Computed values

formula; symmetry; case; theory; computed bandgap energy [eV]
Ca2CuNi2; Immm; -; r2SCAN; 0.00
Al3P2As; C222, orthorhombic; P = 4.5 GPa; LDA; 1.18